First-principles data

[a collision-limit estimate on ωB97M-V//PBE0-D3(BJ)] gas-phase reaction Ag(hfac)(C2H4) → Ag(hfac) + C2H4, hfac: hexafluoroacetylacetonato (remark: not checked against measurements): log10 of the upper limit to the high-pressure-limit rate constant (s⁻¹) at 200 °C = 6.9, log10 of the upper limit to the high-pressure-limit rate constant (s⁻¹) at 300 °C = 8.8, log10 of the upper limit to the high-pressure-limit rate constant (s⁻¹) at 400 °C = 10.2
[ωB97M-V//ωB97X-D3(BJ)] gaseous GaH3(NCMe), name: (acetonitrile)trihydridogallium: H 1s character of the orbital vacated on vertical ionization = 66 %, Ga 4p character of the orbital vacated on vertical ionization = 28 %, fraction of the orbital vacated by vertical ionization not spanned by the occupied free-atom shells = 4 %, r.m.s. radius of the orbital that loses an electron on vertical ionisation = 1.7 angstrom